Simulation summary

HfAgLiBa2S5 in #2 by optB88-vdW (remark: doubtful: it includes the strain energy of another functional's geometry) -> energy of mixing from Ba2Li2HfS5 and Ba2Ag2HfS5 in the C2/m structure 9.235 meV/atom